Within HISS, a pair made of the F interstitial and a Li-for-Ga substitution in wurtzite GaN (total magnetic moment 1 μB for q = -2 and 0 μB for q = -3) (remark: the pair isn't bound at some charges; this method missed its lab check) is found to have a (-2/-3) triple acceptor level above the valence band of 2.80 eV and a (-2/-3) triple acceptor level below the conduction band of 1.26 eV.

A pair made of a Si vacancy and a C-on-Si antisite in 4H-SiC [P6₃mc] (at the h site of Si and the k site of Si, spin moment 2 μB in charge state -2 and 1 μB in charge state -3) was studied in HISS (remark: the spin is unsure; this method missed its lab check), where its (-2/-3) triple acceptor level above the valence band equals 3.13 eV and its (-2/-3) triple acceptor level below the conduction band equals 0.55 eV.

A pair made of a N vacancy and a Hf-for-Al substitution in w-AlN (total magnetic moment 1 μB for q = -1 and 0 μB for q = -2) was studied in HSE06, where its (-1/-2) double acceptor level above the valence band equals 4.83 eV and its (-1/-2) double acceptor level below the conduction band equals 0.77 eV.

Within HISS, a pair made of a Zn vacancy and a F-for-O substitution in wurtzite ZnO (total magnetic moment 1 μB for q = 0 and 0 μB for q = -1) (remark: this method missed its lab check) is found to have a (0/-1) acceptor level above the valence band of 1.28 eV and a (0/-1) acceptor level below the conduction band of 2.18 eV.

A pair made of the N interstitial and a Sn-for-Hf substitution in baddeleyite-type HfO₂ (lowest-energy configuration for each charge state) was studied in DD-r2SCAN (remark: not checked against measurements), where its (-1/-3) transition level above the valence band equals 4.27 eV, its pressure coefficient of the (-1/-3) transition level relative to the valence band maximum equals 18 meV/GPa and its pressure derivative of the (-1/-3) level depth below the conduction-band minimum equals -10 meV/GPa.

A Si vacancy in zircon-type ZrSiO₄ (net magnetization 0 μB (q = -2), 1 μB (q = -3), metastable geometry for q = -2) was studied in DD-r2SCAN (remark: one charge is never the lowest (negative U)), where its (-2/-3) triple acceptor level above the valence band equals 2.53 eV and its (-2/-3) triple acceptor level below the conduction band equals 5.15 eV.

A pair made of a P-for-Si substitution and a B-for-Si substitution in quartz (SiO₂) [P3₂21] (net magnetization 1 μB (q = -1), 0 μB (q = -2), metastable geometry for q = -1) was studied in HISS (remark: one charge is never the lowest (negative U); the pair isn't bound at some charges; this method missed its lab check), where its (-1/-2) double acceptor level above the valence band equals 6.66 eV and its (-1/-2) double acceptor level below the conduction band equals 2.32 eV.

A Bi-for-Ti substitution in rhombohedral TiZrPb₂O₆ [R3m] was studied in DD-RSH-CAM (remark: spin-orbit coupling matters here, and is left out; this method missed its lab check), where its (+1/-1) transition level above the valence band equals 2.07 eV and its (+1/-1) transition level below the conduction band equals 2.35 eV.

Within r2SCAN+rVV10 with HSE06 band edges, an I-for-Te substitution in cubic CdMg₃Te₄ [P4̄3m] (chemically ordered alloy) (remark: spin-orbit coupling matters here, and is left out; the host's gap may be too narrow; this method missed its lab check) is found to have a (+1/-1) transition level above the valence band of 2.60 eV and a (+1/-1) transition level below the conduction band of 0.15 eV.

A Ge-for-P substitution in tetragonal AlInP₂ [P4̄m2] was studied in HSE06 (remark: not checked against measurements), where its (+1/0) donor level above the valence band equals 0.25 eV, its (+1/0) donor level below the conduction band equals 2.01 eV, its (0/-1) acceptor level above the valence band equals 0.65 eV and its (0/-1) acceptor level below the conduction band equals 1.61 eV.

Within r2SCAN with HSE06 band edges, the Pd interstitial in cubic Zn₇MgSe₈ [F4̄3m] (chemically ordered alloy) (remark: a lower state may be missing; less sure for a partly filled d or f shell; a charge may not be stable; the host's gap may be too narrow) is found to have a (+2/+1) double donor level above the valence band of 0.17 eV and a (+2/+1) double donor level below the conduction band of 2.32 eV.

A Rh-for-Al substitution in monoclinic Al₃YN₄ [Cm] (ordered alloy, Wyckoff position 2a, coordinated by 4 N at an average distance of 1.95 Å) was studied in r2SCAN with HSE06 band edges (remark: less sure for a partly filled d or f shell; the host's gap may be too narrow), where its (-1/-2) double acceptor level above the valence band equals 3.10 eV and its (-1/-2) double acceptor level below the conduction band equals 0.61 eV.

Within HSE06, interstitial Ni in alpha-Al2O3 [R-3c] (net spin 1 μB at charge +1 and 0 μB at charge 0) is found to have a (+1/0) donor level above the valence band of 6.22 eV and a (+1/0) donor level below the conduction band of 1.90 eV.

Hg on Sn's site in rutile SnO2 [P42/mnm] (in its lowest form at each charge) was studied in HSE06 (remark: not checked against measurements), where its (0/-1) acceptor level above the valence band equals 1.61 eV, its pressure coefficient of the (0/-1) transition level relative to the valence band maximum equals 20 meV/GPa and its pressure derivative of the (0/-1) level depth below the conduction-band minimum equals 35 meV/GPa.

The W interstitial in 2H-MoSe₂ was studied in HSE06 (remark: a lower state may be missing; spin-orbit coupling matters here, and is left out; less sure for a partly filled d or f shell; this method missed its lab check), where its (+3/+2) triple donor level above the valence band equals 0.47 eV, its (+3/+2) triple donor level below the conduction band equals 0.95 eV, its (+2/0) transition level above the valence band equals 0.60 eV and its (+2/0) transition level below the conduction band equals 0.81 eV.

Within DD-r2SCAN, a pair made of the H interstitial and a C-for-O substitution in ZrHfO₄ [Pc] (2Hf+2Zr-coordinated O site (mean 2.19 Å), net spin polarization 1 μB in the 0 charge state and 0 μB in the -1 charge state, 0 state taken in its metastable configuration) (remark: one charge is never the lowest (negative U)) is found to have a (0/-1) acceptor level above the valence band of 2.91 eV and a (0/-1) acceptor level below the conduction band of 3.42 eV.

Within r²SCAN, a pair made of a S vacancy and a Cl-for-S substitution in zinc-blende ZnS (lowest-energy configuration for each charge state) (remark: the pair may not be bound; not checked against measurements) is found to have a (+3/+1) transition level above the valence band of 0.65 eV, a pressure coefficient of the (+3/+1) transition level relative to the valence band maximum of -130 meV/GPa and a pressure derivative of the (+3/+1) level depth below the conduction-band minimum of 188 meV/GPa.

Within HSE06, a Pb-for-Zr substitution in monoclinic ZrO₂ [P2₁/c] (total magnetic moment 1 μB for q = +1 and 0 μB for q = 0) (remark: the host itself traps this carrier about as well) is found to have a (+1/0) donor level above the valence band of 0.34 eV and a (+1/0) donor level below the conduction band of 4.95 eV.

Within HISS, the H interstitial in 2H-WSe₂ [P6₃/mmc] (total magnetic moment 0 μB for q = +1 and 1 μB for q = 0) (remark: this method missed its lab check) is found to have a (+1/0) donor level above the valence band of 1.09 eV and a (+1/0) donor level below the conduction band of 0.44 eV.

A pair made of substitutional C and substitutional Bi in Ge-I (lowest-energy configuration for each charge state) was studied in DD-r2SCAN, where its (+1/0) donor level above the valence band equals 0.28 eV, its pressure coefficient of the (+1/0) transition level relative to the valence band maximum equals 13 meV/GPa and its pressure derivative of the (+1/0) level depth below the conduction-band minimum equals 35 meV/GPa.

A Cr-for-B substitution in monoclinic Al₇BN₈ [Cm] (chemically ordered alloy) was studied in DD-RSH-CAM (remark: less sure for a partly filled d or f shell; a charge may not be stable; the carriers may be the host's own; this method missed its lab check), where its (-1/-2) double acceptor level above the valence band equals 5.49 eV, its (-1/-2) double acceptor level below the conduction band equals 0.41 eV, its (-2/-3) triple acceptor level above the valence band equals 5.53 eV and its (-2/-3) triple acceptor level below the conduction band equals 0.36 eV.